Computed values

formula; case; functional; remark; C_Q(¹¹⁵In) [MHz]
amorphous InGaZnO4 (cooled at 270 K/ps); "In atom (bonded to 5 O; 3.98 Å from the defect) at interstitial H (charge -1; as a hydroxyl; nearest metals Zn at 2.5 Å, In at 2.5 Å, In at 2.7 Å, Zn at 2.7 Å and Zn at 2.8 Å)"; HSE06 on r2SCAN geometries; "such values missed their lab check, which had only other elements; a learned potential made the glass; the structure isn't a minimum in HSE06; it may ionize in a larger cell; metals trap two of the electrons, and in HSE06 such forms are almost never as stable as charge +1; includes a lasting rearrangement of the glass"; -126